Calculated properties

* a Ga vacancy near the interface of Al2SiO5 on GaN(0001), 4.1 Å into the GaN from interface 2, the N face, (000-1), of GaN against Al2SiO5, at a site bonded to 4 N: HSE (remark: one site in one model; this method missed its lab check) vertical level above valence band of GaN (charge -1 to -2) 2.61 eV, relaxation energy after the vertical transition (charge -1 to -2) 0.70 eV, vertical level above valence band of GaN (charge -2 to -1) 1.33 eV, relaxation energy after the vertical transition (charge -2 to -1) 0.59 eV, mass-weighted displacement ΔQ between the charge states (-1/-2) 2.0 amu^½ Å